Calculations on gaseous AgI (name: silver monoiodide) with CCSD(T)//ωB97X-D3(BJ) (remark: not checked against measurements) yield an adiabatic electron affinity of 1.58 eV. With ωB97M-V//ωB97X-D3(BJ), we obtain for gaseous S(NEt2) (name: (diethylamido)sulfur) (remark: not checked against measurements) an adiabatic electron affinity of 1.24 eV. With CCSD(T)//ωB97X-D3(BJ), we obtain for gaseous CH2NMe2 (name: dimethylaminomethyl radical) (remark: the ion is at best metastable) an adiabatic electron affinity of -0.21 eV. With r2SCAN-D4//ωB97X-D3(BJ), we obtain for gaseous SiH(NiPr2) (name: (diisopropylamido)hydridosilicon) (remark: not checked against measurements; more diffuse functions might bind the anion more) an adiabatic electron affinity of 0.29 eV and an anion vertical detachment energy of 0.32 eV. Calculations on gaseous HfPhCl2 (name: dichloro(phenyl)hafnium) with ωB97M-V//ωB97X-D3(BJ) (remark: not checked against measurements) yield an adiabatic electron affinity of 1.08 eV. Calculations on gaseous W(PF3) (name: (trifluorophosphine)tungsten) with CCSD(T)//ωB97X-D3(BJ) (remark: not checked against measurements; a ground state's spin is unsure) yield an adiabatic electron affinity of 1.76 eV. Calculations on gaseous SnF3(OMe2) (name: (dimethyl ether)trifluorotin) with ωB97M-V//ωB97X-D3(BJ) (remark: not checked against measurements) yield an adiabatic electron affinity (the anion is in loosely held pieces) of 3.78 eV. With r2SCAN-D4//ωB97X-D3(BJ), we obtain for gaseous CuCp(CNMe) (name: (cyclopentadienyl)(methyl isocyanide)copper) (remark: not checked against measurements; the ion is at best metastable; a dipole-bound anion wouldn't show in this basis) an adiabatic electron affinity of 0.05 eV.